* SrMgPd4Sn2 [R-3m, rhombohedral], (11-20) slab, slab thickness = 4.5 Å: DFT (PBEsol) computed energy band gap 0.0 eV
* LaCrCl3F3 [Fmm2]: r2SCAN+rVV10 computed energy band gap 2.5 eV
* IrRhZnGa [F-43m, cubic]: DFT (PBEsol) computed energy band gap 0.0 eV
* ordered GeSe0.5Te0.5 [P2_1/m, monoclinic], 2D sheet, 1L: hybrid DFT (HSE06) computed energy band gap 0.9 eV
* Ta4MoCr [P4/mmm, tetragonal]: HSE03 computed energy band gap 0.0 eV
* Cu2SnCl6 [R-3], sheet, 2 layers: HSEsol computed energy band gap 2.3 eV
* BaSr2Zn, thin film exposing the (110) face, approximately 8 Å thick, indexed in the unit cell of the ordered structure: HSE12s+SOC computed energy band gap 0.0 eV
* LaFe2AlO6 [Imm2, orthorhombic]: HSE03 computed energy band gap 2.1 eV